DFT results

At the LDA level, Pd4PtGe in P-6m2 shows a D(E) averaged from about 0.2 eV below to about 0.2 eV above EF of 0.853 states/eV per atom.
At the GGA-PBE level, a sheet of Nb3Se2S4 shows a D(E) averaged from about 0.2 eV below to about 0.2 eV above EF of 0.894 states/eV per atom and an average in-plane Young's modulus Y2D of 86.75 N/m.
At the GGA-PBE level, a two-dimensional crystal of Nb₂CS₂ shows a D(E) averaged from about 0.2 eV below to about 0.2 eV above EF of 0.273 states/eV per atom.
According to GGA-PBE, a sheet of HfPtS2Te2 (+1.5% uniaxial strain along a shortest lattice vector, other dimensions held) (remark: doubtful) has a D(E) averaged from about 0.2 eV below to about 0.2 eV above EF of 0.294 states/eV per atom.